* C2H2 adsorbate on an ε-TaN(10-11) slab with N termination: rev-vdW-DF2 nearest surface Ta distance from adsorbate C 2.14 Å, largest C-H bond length inside the adsorbate 1.10 Å, intra-adsorbate C–C bond length 1.42 Å